Calculated properties

* Nb4N5 (I4/m), dilute Rh impurity: r²SCAN Nb-site substitutional solution enthalpy of Rh 1.96 eV, solution energy of Rh on the Nb site at saturation 1.96 eV, ΔV per Rh-for-Nb substitution 0.2 Å³, binding energy between a vacancy and substitutional rhodium on the niobium site 0.44 eV